Simulation summary

With HSE12, we obtain for the (100) surface of CoAuCu4Sn6 (space group C2/m) (6.2 Å film) a WF of 4.42 eV.

With r2SCAN+rVV10, we obtain for the neutral Ni$_\text{Cr}$ defect in Cr-Ir-Ni compound Cr$_2$Ir$_9$Ni (space group P4/mmm, no. 123) (48-atom cell, chemical potentials of the pure elements) (remark: doubtful) an energy of formation of 1.30 eV.

With PBEsol+DMFT, we obtain for the Cu$_\text{Ga}$ defect in L12 Fe$_3$Ga (substitution level 1/8) a maximum dynamically screened moment of a d shell in the paramagnetic state of 1.666 μ_B and a largest instantaneous d-shell magnetic moment of 2.269 μ_B.

With hybrid DFT (HSE06), we obtain for the (101) surface of Nb2MoGa2 (space group P4/mbm) (7.8 Å film) a WF of 3.99 eV.

With HISS, we obtain for a (110) slab of Ru-Co-Cu-Al compound RuCoCuAl (space group F$\bar{4}$3m, no. 216) (4.1 Å thick film) a density of electronic states g(E) within roughly 0.2 eV on either side of the Fermi level of 0.362 states/eV per atom, a spin polarization near E$_F$ of -6.52 % and a largest local spin magnetic moment μ$_{spin}$ of 2.038 μ_B.

Calculations on a (001) slab of Fe-Sn compound Fe$_8$Sn (space group I4/mmm, no. 139) (5.3 Å thick film) with hybrid DFT (HSE06) yield a WF of 4.56 eV.

With hybrid DFT (HSE06), we obtain for the neutral Pd$_\text{Mg}$ defect in Mg-Ti-Pd compound Mg$_2$TiPd$_9$ (space group P4/mmm, no. 123) (48-atom cell, chemical potentials of the pure elements) (remark: doubtful: it includes the strain energy of another functional's geometry) an energy of formation of 1.87 eV.

Calculations on caesium hexafluoroosmate(V) (space group R$\bar{3}$m, no. 166) with DFT (r2SCAN) (remark: doubtful: two programs disagree under PBEsol) yield a median optical excitation energy of 9.614 eV.

With MACE-MPA-0 (machine-learned potential), we obtain for PtGaSi (space group P4/nmm) an elastic tensor component C$_{44}$ of 25.67 GPa, a Poisson's ratio from the Hill-averaged bulk and shear moduli of 0.410, a longitudinal wave speed c$_L$ in a polycrystal of 3.836 km/s, a v$_t$ (polycrystal) of 1.500 km/s and a θ$_D$ from elastic constants of 196.9 K.

Calculations on a (001) slab of Ta-Pd compound Ta$_2$Pd (space group Fmmm, no. 69) (12.8 Å thick film) with MS0 yield a WF of 4.91 eV.

With DFT (r2SCAN), we obtain for coesite (silicon(IV) oxide) a theoretical E$_{gap}$ of 6.52 eV. Experiment gives SiO2 (quartz, P3121) a band gap of 9.0 eV (approximate).

Calculations on the neutral V$_\text{N}$ defect (next to 3 Nb and 3 W) in TiNbWN$_3$ (titanium niobium tungsten nitride) (space group P3m1, no. 156) (24-atom cell, chemical potentials of the pure elements) with MACE-MPA-0 (machine-learned potential) yield an energy of formation of 2.51 eV.

Calculations on the (110) surface of ScHfIrPd (space group F-43m) (4.6 Å film) with vdW-DF-C09 yield a density of electronic states g(E) within roughly 0.2 eV on either side of the Fermi level of 0.729 states/eV per atom.

Calculations on the Rh$_\text{Co}$ defect (next to 4 Co and 8 Fe) in Fe-Co-Pd compound Fe$_4$Co$_3$Pd (space group I4/mmm, no. 139) (substitution level 1/12) with hybrid DFT (HSE06) (remark: doubtful: it includes the strain energy of another functional's geometry) yield an energy of substitution of -0.78 eV.

With hybrid DFT (HSE06), we obtain for the C$_\text{S}$ defect (site 3 of 3) in hexagonal digallium trisulfide (substitution level 1/18) (remark: doubtful: it includes the strain energy of another functional's geometry) an energy of substitution of 5.05 eV.

With DFT (r2SCAN), we obtain for the Fe-Pd-Cu compound Fe$_2$Pd$_6$Cu (space group Fmmm, no. 69) a mean atomic volume of 14.1 Å³/atom.